Simulation summary

La2MnPt3As4 (P-4m2), neutral arsenic vacancy (site 3 of 3), 30-atom simulation cell, with respect to the elemental phases
functional: DFT-r2SCAN
remark: not the ground state
E_f: 2.4 eV

rock-salt ThC (Fm-3m), (001) surface, 7.9 Å film
functional: PET-OMat-S (machine-learned potential)
E_surf: 0.8 J/m^2

La4Si2Sb (I-42d), germanium incorporated on the silicon sublattice, 1 in every 8 substituted
functional: DFT-HSE06
ΔE_sub: -0.4 eV

Cu2Sn3 (P63/mmc), (0001) surface, 18.8 Å film
functional: DFT (LDA)
calculated electronic band gap: 0.0 eV